First-principles data

the reaction RuCp2* + H* → Ru(Cp)* + CpH* on Ru(10-11) was studied in optB88-vdW//rev-vdW-DF2 (remark: this method puts whole depositions too far uphill), where its reaction energy (each species adsorbed separately) equals -2.37 eV.
the dissociation step *Al(CH₃)₃Cl → *Al(CH₃)₂Cl + *CH₃ on the (111) facet of Mo was studied in optB88-vdW//rev-vdW-DF2 (remark: this method puts whole depositions too far uphill), where its reaction energy (each species adsorbed separately) equals -1.36 eV.
The reaction O-H* + SiH3(NiPr2) → O-SiH3* + HNiPr2 (SiH3(NiPr2) = (diisopropylamino)silane) on amorphous SiO2 with 4.1 OH per nm² (1.45 nm² cell) was studied in r2SCAN+rVV10 (remark: not checked against measurements; one patch of a glass that a learned potential made; the reference surface relaxed to a lower form; the slab has a lower form), where its reaction energy (from the separated reactants to the adsorbed products) equals -1.14 eV, its reaction energy (from the separated reactants to the separated products) equals -0.70 eV and its desorption energy of the gaseous product equals 0.43 eV.